Simulation summary

When Ba2NbSnO6 [P4/mmm] (+1.6% biaxial strain in the (110) plane, other dimensions held) is calculated with DFT (PBE), the mean distance to the nearest neighbour is 2.241 Å, the shortest distance from Ba to its first shell of neighbours is 2.971 Å and the longest distance from Ba to its first shell of neighbours is 3.020 Å. We ran DFT (PBEsol) on a two-dimensional crystal of Hf3ZrSe7Te (ε_biax = +2.4% in plane) and found that its mean distance to the nearest neighbour is 2.684 Å, its height between the outermost atoms is 3.391 Å, its shortest distance from Hf to its first shell of neighbours is 2.655 Å and its longest distance from Hf to its first shell of neighbours is 2.900 Å. When orthorhombic Sr2HfTiO6 [Amm2] (under biaxial strain of -2.4% in the (010) plane, other dimensions fixed) is calculated with DFT (PBEsol), the mean distance to the nearest neighbour is 2.052 Å, the shortest distance from Sr to its first shell of neighbours is 2.611 Å and the longest distance from Sr to its first shell of neighbours is 2.989 Å. We ran DFT (PBEsol) on cubic calcium dichloride [Fm-3m] (+2.25% [110]/[001] shear strain) and found that its mean distance to the nearest neighbour is 2.845 Å, its shortest distance from Cl to its first shell of neighbours is 2.845 Å and its longest distance from Cl to its first shell of neighbours is 2.892 Å. We ran DFT (PBEsol) on hexagonal Cd4Ga2O7 [P63/mmc] (in the Cu4Ga2O7 lattice) and found that its mean distance to the nearest neighbour is 1.925 Å and its mean distance from the Cd site to its 4 nearest neighbours is 2.002 Å. We ran DFT (PBE) on LaYAl2O6 [I-42m] (+1.6% uniaxial strain along [100], other dimensions held) and found that its mean distance to the nearest neighbour is 2.017 Å, its shortest distance from Y to its first shell of neighbours is 2.355 Å and its longest distance from Y to its first shell of neighbours is 2.355 Å. When a two-dimensional crystal of ZrSSe is calculated with r2SCAN meta-GGA, the mean distance to the nearest neighbour is 2.595 Å, the height between the outermost atoms is 3.361 Å, the lattice constant a is 7.285 Å, the lattice constant b is 12.62 Å and the mean distance from the Zr site to its 6 nearest neighbours is 2.655 Å. We ran DFT (PBEsol) on monoclinic HfSn3S6Se2 [Cm] (in the TiSn3S6Se2 lattice) and found that its mean distance to the nearest neighbour is 2.561 Å and its mean distance from the Hf site to its 6 nearest neighbours is 2.561 Å. When rhombohedral ordered CdI1.5Cl0.5 [R-3m] (under biaxial strain of +1.6% in the (0001) plane, other dimensions fixed) is calculated with PBE+D3(BJ), the mean distance to the nearest neighbour is 2.895 Å, the shortest distance from I to its first shell of neighbours is 2.985 Å and the longest distance from I to its first shell of neighbours is 2.991 Å. We ran r2SCAN meta-GGA on PbSi9 [I-4] (+1.8% shear strain between [110] and [001]) and found that its mean distance to the nearest neighbour is 2.379 Å, its shortest distance from Pb to its first shell of neighbours is 2.620 Å and its longest distance from Pb to its first shell of neighbours is 2.637 Å. When a two-dimensional crystal of La2GeBr2 (ε_biax = +2.4% in plane) is calculated with r2SCAN meta-GGA, the mean distance to the nearest neighbour is 3.115 Å, the height between the outermost atoms is 6.779 Å, the shortest distance from Br to its first shell of neighbours is 3.128 Å and the longest distance from Br to its first shell of neighbours is 3.128 Å. We ran DFT-LDA on trigonal ordered In0.5Al0.5N [P3m1] (under biaxial strain of +1.5% in the (0001) plane, other dimensions fixed) and found that its mean distance to the nearest neighbour is 1.957 Å, its shortest distance from N to its first shell of neighbours is 1.867 Å and its longest distance from N to its first shell of neighbours is 2.176 Å. We ran DFT (PBE) on trigonal rubidium hexafluorotitanate(IV) [P-3m1] (in the Rb2HfF6 lattice) and found that its mean distance to the nearest neighbour is 2.178 Å and its mean distance from the Ti site to its 6 nearest neighbours is 1.902 Å. When orthorhombic LaBCO [Pmmm] ([001] axis strained by -3%, remaining dimensions unchanged) is calculated with DFT (PBE), the mean distance to the nearest neighbour is 2.121 Å, the shortest distance from Cu to its first shell of neighbours is 1.856 Å and the longest distance from Cu to its first shell of neighbours is 2.122 Å. When a two-dimensional crystal of NbWTe4 is calculated with DFT (PBEsol), the mean distance to the nearest neighbour is 2.724 Å, the height between the outermost atoms is 3.830 Å, the lattice constant a is 3.526 Å, the lattice constant b is 6.112 Å and the mean distance from the Nb site to its 6 nearest neighbours is 2.773 Å. When hexagonal NbMoN2 [P-6m2] (under biaxial strain of +2% in the (0001) plane, other dimensions fixed) is calculated with DFT (PBEsol), the mean distance to the nearest neighbour is 2.192 Å, the shortest distance from Mo to its first shell of neighbours is 2.185 Å and the longest distance from Mo to its first shell of neighbours is 2.185 Å.